Computed values

SnHfLu2S6 (311) (#43) by r2SCAN+rVV10 => surface energy γ 0.65 J/m²
Sc2YGe6SbTe12 (13-3) (#12) by r2SCAN meta-GGA => surface energy γ 0.29 J/m²
CoGeSb (011) (#14) by r2SCAN meta-GGA => surface energy γ 0.93 J/m²
SnCuNaTe2 (001) (#62) by r2SCAN+rVV10 => surface energy γ 0.32 J/m²